Ge2Te3 [P1, triclinic], temperature: 100
functional: r2SCAN+D4
phonon thermal conductivity κph in the direction where it is highest, from the Boltzmann equation with r2SCAN at 100 K: 1.78 W/m·K
isotopically pure average lattice thermal conductivity at 100 K (r2SCAN, BTE): 1.35 W/m·K
fractional four-phonon contribution to the inverse lifetime of heat-carrying phonons at 100 K from Boltzmann transport theory at the r2SCAN level: 10.0 %
Λ50 at 100 K (phonon BTE, r2SCAN): 54.4 nm
κph,a (100 K, r2SCAN BTE): 1.78 W/m·K
b-axis κl at T = 100 K obtained by solving the BTE with the r²SCAN functional: 1.44 W/m·K

Sr(N3)2 [Fddd], temperature: 100
functional: r2SCAN meta-GGA
phonon thermal conductivity κph in the direction where it is highest, from the Boltzmann equation with r2SCAN at 100 K: 8.28 W/m·K
isotopically pure average lattice thermal conductivity at 100 K (r2SCAN, BTE): 6.95 W/m·K
fractional four-phonon contribution to the inverse lifetime of heat-carrying phonons at 100 K from Boltzmann transport theory at the r2SCAN level: 24.9 %
Λ50 at 100 K (phonon BTE, r2SCAN): 60.7 nm
κph,a (100 K, r2SCAN BTE): 6.82 W/m·K
b-axis κl at T = 100 K obtained by solving the BTE with the r²SCAN functional: 8.28 W/m·K

AuCuS [Cmcm, orthorhombic], temperature: 100
functional: r2SCAN meta-GGA
phonon thermal conductivity κph in the direction where it is highest, from the Boltzmann equation with r2SCAN at 100 K: 14.17 W/m·K
isotopically pure average lattice thermal conductivity at 100 K (r2SCAN, BTE): 10.40 W/m·K
fractional four-phonon contribution to the inverse lifetime of heat-carrying phonons at 100 K from Boltzmann transport theory at the r2SCAN level: 8.3 %
Λ50 at 100 K (phonon BTE, r2SCAN): 82.6 nm
κph,a (100 K, r2SCAN BTE): 14.17 W/m·K
b-axis κl at T = 100 K obtained by solving the BTE with the r²SCAN functional: 5.75 W/m·K

delafossite AgLuO2 [R-3m, rhombohedral], temperature: 100
functional: r2SCAN meta-GGA
phonon thermal conductivity κph in the direction where it is highest, from the Boltzmann equation with r2SCAN at 100 K: 74.50 W/m·K
isotopically pure average lattice thermal conductivity at 100 K (r2SCAN, BTE): 57.37 W/m·K
fractional four-phonon contribution to the inverse lifetime of heat-carrying phonons at 100 K from Boltzmann transport theory at the r2SCAN level: 22.0 %
Λ50 at 100 K (phonon BTE, r2SCAN): 436.5 nm
κph,a (100 K, r2SCAN BTE): 46.85 W/m·K
b-axis κl at T = 100 K obtained by solving the BTE with the r²SCAN functional: 46.85 W/m·K